Computed values

cubic antiperovskite Ca3GeO, at 2 GPa | B3LYP | E_onset (α = 10 μm⁻¹) 1.425 eV | power reflection coefficient at 589 nm 33.65 % | real part of the complex refractive index at 589 nm 3.368 | extinction coefficient k at 589 nm 1.107 | real part of the complex refractive index at 193 nm 1.064 | extinction coefficient k at 193 nm 1.833
SrCdPBr (R3m) | DFT (PBEsol) (remark: doubtful) | directional harmonic mean hole mass ⟨1/mh*⟩⁻¹ 0.346 m₀